At the r2SCAN+rVV10 level, a single Ru adatom on Ir(110) (remark: this method missed its lab check on barriers; functionals disagree on its spin; the slab's magnetism may be an artefact) shows an adatom–surface atom exchange barrier, Eex of 1.128 eV.
According to RPBE, a single Co adatom on Cu(110) (remark: the same calculation in r2SCAN+rVV10 missed its lab check on barriers; the adatom is metastable, as it's lower once it enters or rearranges the surface) has an adatom–surface atom exchange barrier, Eex of 0.300 eV.